Within r2SCAN, an O atom (bonded to 3 In and 1 Zn; 3.89 Å from the defect) at an O vacancy holding one H (charge +1; as H on metal; the missing O was bonded to 4 In; nearest metals In at 2.0 Å, In at 2.5 Å, In at 2.6 Å, In at 3.4 Å and In at 4.2 Å) in amorphous In-Ga-Zn oxide (In:Ga:Zn = 10:1:1) (remark: such values missed their lab check; a learned potential made the glass) is found to have a ¹⁷O quadrupole coupling constant (C_Q) of -2.37 MHz and a quadrupole asymmetry parameter η of 0.66.
Within PBEsol, Ge,Ce-codoped polar orthorhombic Hf$_{0.5}$Zr$_{0.5}$O$_2$ (Pca2₁) with 6.25% Ge and 6.25% Ce on the cation sites (stress-free, one quasi-random Hf14Zr14Ge2Ce2O64 cell, lowest unconstrained path found for polarization reversal in 32 formula units) (remark: not checked against measurements; the path passes a structure below both polar states; its saddle is one of uniform reversal) is found to have a polarisation switching barrier of 7.4 meV per formula unit.
the dissociation of adsorbed CH$_3$CH$_2$OH into CH$_3$CH$_2$O* and H* on Ru(0001) bearing 1.3 1,5-cyclooctadiene per nm² (1.59 nm² cell, cod: 1,5-cyclooctadiene) was studied in RPBE//rev-vdW-DF2 (remark: the reactant is unbound in this method, so this means little), where its E$_a$ from the adsorbed reactant equals 0.71 eV.
Within PBEsol on r²SCAN+rVV10 geometries, an orthorhombic (Pca2_1) Hf$_{0.5}$Zr$_{0.5}$O$_2$(001) ferroelectric capacitor with Nb-terminated NbN(111) electrodes at zero bias (8 cation planes thick, ordered alloy, rock-salt NbN strained to fit the film, abrupt single-domain model, polarization counted from cubic fluorite) (remark: the same calculation in HSE06 missed its lab check; an electrode reconstructed; a band edge may be pinned at the Fermi level; electrons in the film probably pin an interface's barrier) is found to have an electron SBH at the interface on the head side of the polarization vector of 0.34 eV.
Within r²SCAN+rVV10//rev-vdW-DF2, CH$_3$OH* → CH$_2$OH* + H* on Mo(321) precovered with 10.8 F/nm² (1.11 nm² cell) (remark: the same calculation in rev-vdW-DF2 missed its lab check on clean surfaces' barriers) is found to have an E$_a$ from the adsorbed reactant of 1.03 eV, an E$_{TS}$ − E(separately adsorbed products) of 0.44 eV, an energy of the activated complex relative to the reactant in the gas phase of 0.30 eV and a transition-state destabilisation relative to the clean surface, both energies referenced to the gas (positive = less stable) of 0.81 eV.
The 10 non-hydroxyl O atoms (those within 4 Å of the defect) at interstitial H (charge -1; as a hydroxyl; nearest metals Zn at 2.3 Å, Ga at 2.5 Å, Ga at 3.1 Å, Zn at 3.4 Å and Ga at 3.4 Å) in a-Ga-Zn-O (cation ratio Ga:Zn = 2:1) was studied in r2SCAN (remark: not checked against measurements; a learned potential made the glass; metals trap two of the electrons; without the cell's charged background, about 0.2 eV higher per unit of positive charge), where its average initial-state O 1s BE shift vs. the same atoms in the defect-free cell equals -0.15 eV.
Within ωB97M-V/SMD//B3LYP-D4, the fifth transition state in the aqueous cleavage of the Si-O bond of Si(NH2)3-OSiH3 (a cluster model of silicon oxynitride) by H2PO4⁻ (3 further explicit waters, etchant at 1 mol/L, associative path; at this point: H transfer) is found to have a Si-O Wiberg bond order (bond to the leaving group) of 0.56, an IAO charge on the central Si atom of 1.74 e and a net atomic charge of the leaving O from IAO population analysis of -1.04 e.
Within RPBE//rev-vdW-DF2, the reaction Ni(EtCp)2* → Ni(cyclo[C(CHCH3)CHCHCHCH])(EtCp)* + H* on Al/Ni-terminated NiAl(110) precovered with 1.8 CH3CH(CH2)CH3 per nm² (1.64 nm² cell) (remark: any barrier to entering the layer is left out) is found to have an energy of the activated complex relative to the reactant in the gas phase of 1.20 eV.
the reaction Ir(EtCp)(cod)* → Ir(EtCp)* + cod* on Ir(211) precovered with 7.7 O per nm² (1.82 nm² cell, cod: 1,5-cyclooctadiene) was studied in harmonic transition-state theory on r²SCAN+rVV10//rev-vdW-DF2 (remark: the same calculation in rev-vdW-DF2 missed its lab check on clean surfaces' barriers; any barrier to entering the layer is left out; may be too fast, as any rise to the separated fragments isn't counted), where its log10 of the reactive sticking coefficient at 300 °C, neglecting site blocking by the layer equals 0.0.
Within HSE06 on r²SCAN+rVV10 geometries, chlorine-doped γ-InSe, R3m, with Cl substituting for 6.25% of the Se atoms (1.1×10²¹ /cm³) (bulk layered crystal, periodic array of neutral dopants, site beside 3 In (in its layer's upper half, along z), at the undoped r2SCAN+rVV10 lattice, no spin-orbit coupling) (remark: not checked against measurements; the conduction band edge is ill-defined) is found to have a change in energy on doping of the lowest component of the split majority-spin conduction band edge of -0.539 eV, a spectral weight of the lowest CBM-derived majority-spin level of 38 %, an energy change from undoped to doped crystal for the second-lowest majority-spin sublevel of the conduction band minimum of 0.068 eV and a spectral weight of level 2 (second-lowest in energy) of the split conduction band edge, majority spin of 58 %.
An O atom (bonded to 1 Ga and 2 Zn at 1.82 to 1.93 Å) in a-Ga-Zn-O (cation ratio Ga:Zn = 1:5) (defect-free, quenched sample 5) was studied in r²SCAN with semicore states (remark: such values missed their lab check; a learned potential made the glass), where its ¹⁷O quadrupole coupling constant (C_Q) equals 5.89 MHz.
Within transition-state theory on RPBE//r²SCAN+rVV10, the reaction SiH3Cl(g) → SiH2Cl* + H* (dissociative adsorption; SiH2Cl goes to the Sn atom and H to the Ge atom) at neighbouring atoms of two dimers in one row (bare Ge and bare Sn) on clean Ge(001) 2×1 (2.56 nm² cell) (remark: r2SCAN+rVV10 missed its lab check on barriers) is found to have a log10(rate/s⁻¹) per free site from the gas at 1 Torr, 300 °C of -5.6, a log10(rate/s⁻¹) per free site from the gas at 1 Torr, 400 °C of -4.5 and a log10(rate/s⁻¹) per free site from the gas at 1 Torr, 500 °C of -3.7.